Simulation summary

a Si dangling bond (backed by three C) near the interface of Al2O3 on 4H-SiC(0001), 0.8 Å into the 4H-SiC from interface 1, the Si face, (0001), of 4H-SiC against Al2O3, total charge 0, reaction: Si-H → H in one of that atom's back bonds by r²SCAN + harmonic transition-state theory (remark: one path at one site in one model; only H's modes are counted; no tunnelling; the same calculation in HSE06 missed its lab check) → kinetic isotope effect on the forward rate, hydrogen over deuterium (at 125 °C) 1.8, kinetic isotope effect on the forward rate, hydrogen over deuterium (at 400 °C) 1.6, kinetic isotope effect on the reverse rate, hydrogen over deuterium (at 125 °C) 2.2, kinetic isotope effect on the reverse rate, hydrogen over deuterium (at 400 °C) 1.7
near-interface N dangling bond back-bonded to three Ga atoms in Al2O3/GaN(0001), 1.0 Å into the GaN from interface 2, the N face, (000-1), of GaN against Al2O3, total charge 0, reaction: N-H + H′2 → N-H′ + HH′ by r²SCAN + harmonic transition-state theory (remark: one path at one site in one model; only H's modes are counted; no tunnelling; not checked against measurements) → kinetic isotope effect on the forward rate, hydrogen over deuterium (at 125 °C) 3.5, kinetic isotope effect on the forward rate, hydrogen over deuterium (at 400 °C) 2.4, kinetic isotope effect on the reverse rate, hydrogen over deuterium (at 125 °C) 3.5, kinetic isotope effect on the reverse rate, hydrogen over deuterium (at 400 °C) 2.4
an O vacancy near the interface of HfO2/SiO2 on Si(001) (model 2), 0.5 Å into the Si from interface 1, the upper (001) face of Si against SiO2, total charge 0, reaction: Si-Si + H2O → Si-OH + H-Si by r²SCAN + harmonic transition-state theory (remark: one path at one site in one model; only H's modes are counted, with one too many at the saddle; no tunnelling; not checked against measurements) → kinetic isotope effect on the forward rate, hydrogen over deuterium (at 125 °C) 2.1, kinetic isotope effect on the forward rate, hydrogen over deuterium (at 400 °C) 1.5, kinetic isotope effect on the reverse rate, hydrogen over deuterium (at 125 °C) 0.8, kinetic isotope effect on the reverse rate, hydrogen over deuterium (at 400 °C) 0.9
Si dangling bond with three Si back-bonds in the near-interface region of Si(001) covered by SiO2, 0.7 Å into the Si from interface 2, total charge -1, reaction: Si-H + H in a bond of the channel → bare Si + H2 by r²SCAN + harmonic transition-state theory (remark: one path at one site in one model; the bonds that change differ from those named; only H's modes are counted, with one too many at the saddle; no tunnelling; the same calculation in HSE06 missed its lab check) → kinetic isotope effect on the forward rate, hydrogen over deuterium (at 125 °C) 2.0, kinetic isotope effect on the forward rate, hydrogen over deuterium (at 400 °C) 1.4, kinetic isotope effect on the reverse rate, hydrogen over deuterium (at 125 °C) 1.8, kinetic isotope effect on the reverse rate, hydrogen over deuterium (at 400 °C) 1.6
Si2=N• dangling bond near the Si3N4/polar Al0.25Ga0.75N interfaces, 2.7 Å into the amorphous Si3N4 from interface 1, the metal face, (0001), of Al0.25Ga0.75N against Si3N4, total charge +1, reaction: among the atoms of N-H + H on an anion, a step that breaks Al-H, N-H and N-H and forms H-H and N-H by r²SCAN + harmonic transition-state theory (remark: one path at one site in one model; a more direct path may be much lower; only H's modes are counted; no tunnelling; not checked against measurements) → kinetic isotope effect on the forward rate, hydrogen over deuterium (at 125 °C) 5.3, kinetic isotope effect on the forward rate, hydrogen over deuterium (at 400 °C) 2.5, kinetic isotope effect on the reverse rate, hydrogen over deuterium (at 125 °C) 3.9, kinetic isotope effect on the reverse rate, hydrogen over deuterium (at 400 °C) 2.5